Calculated properties

When the Ge-H oxidation step for SiGe in aqueous PAA (peracetic acid) modeled with the Ge(GeH3)(SiH3)2-H cluster (+3 explicit H2O, 1 M etchant, 1-step oxidation) is calculated with ωB97M-V/SMD//B3LYP-D4 (remark: this method missed its lab check), the G(reactant complex) − G(separated reactants) at 25 °C is 20.1 kJ/mol and the ΔG(separated reactants → product complex) at 25 °C is -331.6 kJ/mol.

We ran HSE06-D3(BJ)//r²SCAN+rVV10 with a ωB97M-V cluster correction on the reaction O-H* + Ta(NMe2)5 → O-Ta(NMe2)4* + HNMe2 (first ligand exchange) on Si(100)-(2×1), with one OH and one H on each dimer, and every OH on the same side of the row (1.18 nm² cell) (remark: r2SCAN+rVV10 missed its lab check on barriers) and found that its Ea (from the adsorbed state) is 0.10 eV, its barrier height measured from the separated reactants is -0.96 eV, its reverse activation barrier Ea,r with respect to the adsorbed products is 1.55 eV and its overall activation energy (maximum energy increase from any state to any later state, including desorption) is 1.02 eV.

We ran r²SCAN+rVV10 on the Co cluster of 5 atoms on β-Si3N4(10-10) carrying 4.5 NH2/nm² and 4.5 NH/nm² (lowest-energy flat-lying configuration) (remark: may include a change of the surface itself; the flat form isn't level) and found that its minimum Co–Co distance within the cluster is 2.20 Å, its minimum distance to surface N atoms is 2.06 Å, its net Bader charge of the cluster is 0.03 e, its Σm_Hirshfeld over the cluster atoms (spin only) is 9.2 μB and its metal–support adhesion energy of the whole cluster, with the free cluster held in its adsorbed shape (positive if bound) is 3.12 eV.

When an In atom (bonded to 5 O; 2.85 Å from the defect) at interstitial H (charge -1; as H on metal; nearest metals In at 1.8 Å, In at 2.1 Å, In at 2.8 Å, In at 2.9 Å and In at 3.5 Å) in amorphous indium-gallium oxide (3:1 In:Ga) is calculated with LAK on r²SCAN geometries (remark: such values missed their lab check, which had only other elements; a learned potential made the glass; usually not the lowest form at this charge), the ¹¹⁵In quadrupole coupling C_Q (eQV_zz/h) is 178 MHz.

When a Zn atom (bonded to 4 O; 3.53 Å from the defect) at an O vacancy (charge +2; the missing O was bonded to 1 Ga and 2 Zn; nearest metals Zn at 1.7 Å, Ga at 2.6 Å, Zn at 3.1 Å, Zn at 3.2 Å and Ga at 3.3 Å) in amorphous Ga-Zn oxide (Ga:Zn = 1:2) is calculated with HSE06 on r²SCAN geometries (remark: such values missed their lab check; a learned potential made the glass), the QCC C_Q for Zn-67 is 27.2 MHz.

We ran r²SCAN+rVV10 on the band of the skeletal bend at N bonded to two C, Hf and N (mixed with the skeletal bend at Hf bonded to two Cl, two N and two O; 2 modes per cell) at the reacting site after the step O-HfCl3* + Me2NNH2 → O-HfCl2(NHNMe2)* + HCl (earlier: HfCl4 binds at O-H and loses Cl as HCl) on α-cristobalite SiO2(101) surface with 4.9 single silanol groups per nm² (supercell cross-section 1.6 nm²) (remark: such values missed their lab check in r2SCAN+rVV10; the product may have lower forms) and found that its harmonic vibrational frequency of the band's lowest mode is 479 cm^-1, its max. harmonic freq. in the band is 487 cm^-1, its harmonic frequency (E ⊥ surface) is 487 cm^-1 and its harmonic frequency ω as probed by a surface-parallel IR field is 482 cm^-1.

When anatase TiO2 co-doped with 1 Pb substituting for Ti and 2 interstitial H per 16 formula units (most stable configuration found, fully relaxed cell) is calculated with r²SCAN+rVV10 (remark: this method missed its lab check; the rutile cell can't hold a distortion that may lower it; these methods wrongly put other TiO2 phases below rutile), the total energy with respect to the rutile phase is -18.7 meV per formula unit.

We ran r²SCAN+rVV10//rev-vdW-DF2 on the reaction Si(CH3)3(OCH(CH2N(CH3)2)(CH3))* → Si(CH3)2(OCH(CH2N(CH3)2)(CH3))* + CH3* on Ni(111) (remark: not checked against measurements) and found that its surface reaction energy ΔE, each adsorbate in its own cell is -0.67 eV.

We ran r²SCAN on O_N–v_N in α-GaN (net magnetization 1 μB (q = +1), 0 μB (q = 0)) and found that its offset ΔQ of the potential energy curve minima for charge states +1 and 0 is 2.78 amu^½ Å and its largest shift in atomic position between the relaxed +1 and 0 charge states is 0.15 Å.

When Cl_O–Nb_Zr in monoclinic ZrO2 (charge -1, spin 1/2, on the O site with 3 Zr at a mean 2.09 Å, about C1 symmetry, nucleus: Nb with 6 O at 2.12 to 2.34 Å and 1 Cl at 2.39 Å, part of the defect and with the most spin) is calculated with DD-PBE0 on HSE06 geometries, the local spin population from Voronoi analysis is 0.830 electrons.

When N_O–Zr_Hf in orthorhombic HfO2 [Pca21, no. 29] (charge 0, spin 1/2, on the O site with 3 Hf at a mean 2.10 Å, about C1 symmetry, nucleus: Zr with 6 O at 2.04 to 2.24 Å and 1 N at 2.19 Å, part of the defect, 2.19 Å from the atom with the most spin) is calculated with r²SCAN on HSE06 geometries (remark: the electron may be partly the host's own; the sign means little, as η is near 1), the e²qQ/h (⁹¹Zr) is -27.9 MHz.

We ran RPBE//r²SCAN+rVV10 on I-adsorbed Ru(10-10) (θ = 13.1 I/nm², initially adsorbate-free surface) (0.92 nm^2 surface supercell) (remark: a rebuilt layer, which a real surface needn't reach; its electronic state is in doubt; r2SCAN+rVV10 missed its lab check on level shifts; r2SCAN+rVV10's magnetism here may be an artefact) and found that its electronic work function is 5.50 eV and its work function change relative to the unmodified surface is 0.93 eV.